Calculated properties

According to r2SCAN+rVV10, the band of the O-H stretch of weakly hydrogen-bonded OH bonded to Si (one mode per cell) at the reacting site before the step O-H* + O-HfI3* → (O)2HfI2* + HI (earlier: HfI4 binds at O-H and loses I as HI) on amorphous SiO2 with 4.1 OH per nm² (1.5 nm² cell) (remark: such values missed their lab check in r2SCAN+rVV10; one small patch, and a learned potential made the glass) has a harmonic wavenumber of 3652 cm-1 and a harmonic wavenumber with D in place of H of 2660 cm-1. According to r2SCAN+rVV10, the band of the antisymmetric Hf-Cl stretch of Cl bonded to Hf and Rh (one mode per cell) at the reacting site after the step HfCl4 → HfCl3* + Cl* on clean Rh(111) (in-plane cell area of 1.0 nm²) (remark: such values missed their lab check in r2SCAN+rVV10; noisy force constants; the product may have lower forms) has a harmonic wavenumber of 321 cm-1. At the HSE06-D3(BJ) level, the band of the symmetric C-H stretch of CH3 bonded to Si (3 modes per cell) at the reacting site after the step N-H* + SiMe3(NMe2) → N-SiMe3* + HNMe2 on β-Si3N4(10-10) with 4.5 NH2 and 4.5 NH per nm² (1.3 nm² cell) (remark: such values missed their lab check in r2SCAN+rVV10; the product may have lower forms) shows a harmonic wavenumber (intensity-weighted mean) of 3033 cm-1. At the PBEsol level, the band of the bend of OH bonded to Ga and In (the highest in wavenumber of 4 such; one mode per cell) at the reacting site after the step O-H* + WF6 → O-WF5* + HF on amorphous InGaZnO<sub>4</sub> surface carrying 6.9 × 10¹⁴ OH/cm² (in-plane cell area of 1.2 nm²) (remark: such values missed their lab check in r2SCAN+rVV10; one small patch, and a learned potential made the glass; the product may have lower forms) shows a harmonic wavenumber of 1128 cm-1. According to PBEsol, the band of the rock of CH3 bonded to O (4 modes per cell) at the reacting site after the step Si-H* + SiPh(OMe)3 → Si-SiPh(OMe)2* + MeOH on H-terminated Si(100)-(2×1) (one H per dimer atom) (in-plane cell area of 1.2 nm²) (remark: the product may have lower forms) has a harmonic wavenumber (intensity-weighted mean) of 1150 cm-1. At the r2SCAN level, the magnesium–sulfur complex (Mg<sub>Si</sub>–S<sub>C</sub>) in 4H-SiC (4H polytype, charge 0, C3v symmetry, local vibrational mode: the highest of 3, mostly of atoms other than the defect's Mg, 2-fold degenerate) (remark: may lie within the host's longitudinal optical band) shows a harmonic wavenumber of 978 cm-1. At the r2SCAN+rVV10 level, the band of the antisymmetric deformation of CH3 bonded to N (4 modes per cell) at the reacting site after the step SiMe3* → SiMe2* + Me* (earlier: SiMe3(NMe2) dissociates at its bond to NMe2) on clean Al(111) (in-plane cell area of 1.1 nm²) (remark: such values missed their lab check in r2SCAN+rVV10; the product may have lower forms) shows a harmonic wavenumber (intensity-weighted mean) of 1481 cm-1 and a harmonic wavenumber with D in place of H of 1069 cm-1. At the rev-vdW-DF2 level, the band of the antisymmetric deformation of CH3 bonded to Si (2 modes per cell) at the reacting site before the step F* + SiMe3* → SiMe3F (earlier: SiMe3F dissociates at its bond to F) on clean Mo(110) (in-plane cell area of 1.1 nm²) (remark: such values missed their lab check in r2SCAN+rVV10) shows a harmonic wavenumber (intensity-weighted mean) of 1397 cm-1. At the PBEsol level, the band of the Hf-F stretch of F bonded to two Hf (3 modes per cell) on a-HfO<sub>2</sub> (6.7 F/nm²) (in-plane cell area of 1.2 nm²) (remark: such values missed their lab check in r2SCAN+rVV10; one small patch, and a learned potential made the glass; less sure, as it couples to atoms that were held) shows a harmonic wavenumber (intensity-weighted mean) of 466 cm-1. At the r2SCAN+rVV10 level, the band of the bend of OH bonded to two Al (the highest in wavenumber of 3 such; one mode per cell) at the reacting site after the step O-H* + SiPh(OMe)3 → O-SiPh(OMe)2* + MeOH on hydroxylated α-Al2O3(0001), with 15.3 bridging OH per nm² (1.4 nm² cell) (remark: such values missed their lab check in r2SCAN+rVV10; the product may have lower forms) shows a harmonic wavenumber of 999 cm-1 and a harmonic wavenumber with D in place of H of 749 cm-1. At the rev-vdW-DF2 level, the band of the N-Hf stretch of Hf bonded to three Cl and N (mixed with the Ti-N stretch of N bonded to Hf and five Ti; one mode per cell) at the reacting site after the step HfCl4 → HfCl3* + Cl* on bare TiN(100) (1.2 nm² cell) (remark: such values missed their lab check in r2SCAN+rVV10; the product may have lower forms) shows a harmonic wavenumber of 582 cm-1. According to PBEsol, the band of the umbrella of CH3 bonded to Si (2 modes per cell) at the reacting site after the step SiMe3* → SiMe2* + Me* (earlier: SiMe3(NMe2) dissociates at its bond to NMe2) on clean Ru(0001) (in-plane cell area of 1.0 nm²) (remark: such values missed their lab check in r2SCAN+rVV10; the product may have lower forms) has a harmonic wavenumber (intensity-weighted mean) of 1195 cm-1. According to r2SCAN, Be on Ga's site next to N on As's site in zinc-blende GaAs [F-43m] (charge -1, C3v symmetry, local vibrational mode: the 3rd highest of 4) has a harmonic wavenumber of 377 cm-1, a harmonic wavenumber (64-site cell, one k-point) of 385 cm-1 and a harmonic wavenumber (¹⁵N in place of ¹⁴N at the defect's N) of 372 cm-1. According to PBEsol at r2SCAN's lattice, the gallium–sodium complex (Ga<sub>Zn</sub>–Na<sub>Zn</sub>) in ZnO (charge 0, C1 symmetry, local vibrational mode: the 3rd highest of 3 found about its light atoms, mostly of atoms other than the defect's Na) (remark: its lab check passed, but had no case like this; the defect has a further local mode, which wasn't calculated; may lie within the host's longitudinal optical band) has a harmonic wavenumber of 577 cm-1.